DFT results

an O vacancy in amorphous InGaZnO4, mean over O sites bonded to 2 In + 1 Ga; r²SCAN (remark: a learned potential made the glass; not checked against measurements); energy relative to the average O site, charge +2 -0.07 eV
V_O in a-In-Ga-Zn-O (In:Ga:Zn = 1:2:1), mean over O sites whose first shell is 2 In + 2 Ga; r²SCAN (remark: a learned potential made the glass; not checked against measurements); energy relative to the average O site, charge +2 -0.25 eV